DFT results

C<sub>4</sub>FeO<sub>4</sub> (Ibam, #72), +2% uniaxial strain along [100]; rev-vdW-DF2; computed band gap E<sub>g</sub> 2.02 eV
LiP<sub>2</sub>S<sub>6</sub>V (P2/c, #13); DFT (LDA) (remark: not the ground state); net spin moment 0.16 Bohr magnetons per atom